Task: estimate the transition-state theory on PBEsol with r2SCAN+rVV10's prefactor result for a single Pt adatom at a close-packed step of W(110) (remark: the same calculation in r2SCAN+rVV10 missed its lab check on barriers).
Answer: rate per path of descending the step by a hop (25 °C) 2.4 s⁻¹, rate per path of descending the step by a hop (100 °C) 490 s⁻¹, rate per path of descending the step by a hop (250 °C) 210000 s⁻¹ and rate per path of descending the step by a hop (400 °C) 5.9e+06 s⁻¹

Task: estimate the transition-state theory on r2SCAN+rVV10 result for an isolated Ir adatom at an Sn-alloyed B-type step edge on Ir(111) (Sn in alternate edge sites) (remark: this method missed its lab check on barriers; the search for paths was incomplete; the adatom is metastable, as it's lower once it enters or rearranges the surface; a saddle lies slightly off the traced path; the added element's arrangement is assumed).
Answer: rate per path of descending the step by a hop (25 °C) 0.00033 s⁻¹ and rate per path of descending the step by a hop (250 °C) 1900 s⁻¹

Task: estimate the transition-state theory on RPBE with PBEsol's prefactor result for a single Ag adatom at an A step (with a square microfacet) of Pt(111) (remark: the same calculation in r2SCAN+rVV10 missed its lab check on barriers).
Answer: rate per path of descending the step by a hop (25 °C) 5.2e+09 s⁻¹, rate per path of descending the step by a hop (100 °C) 1.6e+10 s⁻¹ and rate per path of descending the step by a hop (250 °C) 5.9e+10 s⁻¹

Task: estimate the transition-state theory on RPBE with PBEsol's prefactor result for a single Ti adatom at a B step (with a triangular microfacet) of Hf(0001) (remark: the same calculation in r2SCAN+rVV10 missed its lab check on barriers; functionals disagree on its spin).
Answer: rate per path of descending the step by a hop (25 °C) 2.9e-07 s⁻¹, rate per path of descending the step by a hop (100 °C) 0.0017 s⁻¹, rate per path of descending the step by a hop (250 °C) 34 s⁻¹ and rate per path of descending the step by a hop (400 °C) 8100 s⁻¹

Task: estimate the transition-state theory on PBEsol result for a single Cr adatom at a B step (with a triangular microfacet) of Ru(0001) (remark: the same calculation in r2SCAN+rVV10 missed its lab check on barriers; functionals disagree on its spin).
Answer: rate per path of descending the step by a hop (25 °C) 840 s⁻¹, rate per path of descending the step by a hop (100 °C) 89000 s⁻¹, rate per path of descending the step by a hop (250 °C) 1.8e+07 s⁻¹ and rate per path of descending the step by a hop (400 °C) 3.5e+08 s⁻¹

Task: estimate the transition-state theory on PBEsol result for a single Cu adatom at an A step (with a square microfacet) of Pd(111) (remark: the same calculation in r2SCAN+rVV10 missed its lab check on barriers).
Answer: rate per path of descending the step by a hop (25 °C) 3500 s⁻¹, rate per path of descending the step by a hop (100 °C) 210000 s⁻¹, rate per path of descending the step by a hop (250 °C) 2.2e+07 s⁻¹ and rate per path of descending the step by a hop (400 °C) 3e+08 s⁻¹

Task: estimate the transition-state theory on r2SCAN+rVV10 with PBEsol's prefactor result for a single Zr adatom at a B step (with a triangular microfacet) of Ti(0001) (remark: this method missed its lab check on barriers).
Answer: rate per path of descending the step by a hop (25 °C) 4.9e-12 s⁻¹, rate per path of descending the step by a hop (100 °C) 2.6e-07 s⁻¹, rate per path of descending the step by a hop (250 °C) 0.065 s⁻¹ and rate per path of descending the step by a hop (400 °C) 63 s⁻¹

Task: estimate the transition-state theory on PBEsol with r2SCAN+rVV10's prefactor result for a single Au atom adsorbed at the B step edge (triangular microfacet) of Os(0001) (remark: the same calculation in r2SCAN+rVV10 missed its lab check on barriers).
Answer: rate per path of descending the step by a hop (25 °C) 1.3e+06 s⁻¹, rate per path of descending the step by a hop (100 °C) 2e+07 s⁻¹, rate per path of descending the step by a hop (250 °C) 4.5e+08 s⁻¹ and rate per path of descending the step by a hop (400 °C) 2.5e+09 s⁻¹

Q: What does transition-state theory on PBEsol give for a single In adatom at a close-packed step of Ta(110) (remark: the same calculation in r2SCAN+rVV10 missed its lab check on barriers)?
A: The rate per path of descending the step by a hop (25 °C) is 480 s⁻¹, the rate per path of descending the step by a hop (100 °C) is 39000 s⁻¹, the rate per path of descending the step by a hop (250 °C) is 5.8e+06 s⁻¹ and the rate per path of descending the step by a hop (400 °C) is 9.3e+07 s⁻¹.

Task: estimate the transition-state theory on r2SCAN+rVV10 with PBEsol's prefactor result for a single Pt adatom at a B step (with a triangular microfacet) of Rh(111) (remark: this method missed its lab check on barriers; the slab's magnetism may be an artefact).
Answer: rate per path of descending the step by a hop (25 °C) 1600 s⁻¹, rate per path of descending the step by a hop (100 °C) 98000 s⁻¹, rate per path of descending the step by a hop (250 °C) 1.1e+07 s⁻¹ and rate per path of descending the step by a hop (400 °C) 1.5e+08 s⁻¹

Q: What does transition-state theory on r2SCAN+rVV10 give for a single In adatom at an A step (with a square microfacet) of Zn(0001) (remark: this method missed its lab check on barriers)?
A: The rate per path of descending the step by a hop (25 °C) is 3.6e+09 s⁻¹, the rate per path of descending the step by a hop (100 °C) is 1e+10 s⁻¹ and the rate per path of descending the step by a hop (250 °C) is 3.6e+10 s⁻¹.

Q: What does transition-state theory on r2SCAN+rVV10 with RPBE's prefactor give for a single Nb adatom at a close-packed step of Ni(100) (remark: this method missed its lab check on barriers; the adatom is metastable, as it's lower once it enters or rearranges the surface)?
A: The rate per path of descending the step by a hop (25 °C) is 2.6e-16 s⁻¹, the rate per path of descending the step by a hop (100 °C) is 1.2e-10 s⁻¹, the rate per path of descending the step by a hop (250 °C) is 0.00033 s⁻¹ and the rate per path of descending the step by a hop (400 °C) is 1.2 s⁻¹.